silver titanium sulfide (AgTi6S12) (C2/m); DFT-r2SCAN; volume: 20 Å³/atom
TlHgAuTe2 (Pnma); r2SCAN+rVV10; bulk modulus: 33 GPa
manganese bismuth antimonide (Mn2BiSb) (P-6m2); PBE with spin-orbit coupling in second variation; anisotropy constant K in PBE: 0.33 MJ/m³; anisotropy energy per magnetic atom in PBE: 0.096 meV; orbital moment of the most magnetic atom in PBE: 0.063 μB
tantalum cobalt phosphide (TaCoP) (Pnma), transition: Curie; r2SCAN linear response, Monte Carlo; Curie temperature by linear response: 277 K
BaLaMn2O6 (R-3); DFT-HSE06; band gap by HSE06: 1.55 eV
CuZn2GaTe4 (I-42m); r2SCAN+rVV10; density: 5.85 g/cm³; energy above competing phases: 5 meV/atom; cohesive energy: 2.99 eV/atom
BaSrHf2O6 (I-42m); G0W0 with spin-orbit coupling; calculated band gap: 6.0 eV
CoPb2TeO6 (C2/m); DFT-r2SCAN; calculated least direct gap: 1.69 eV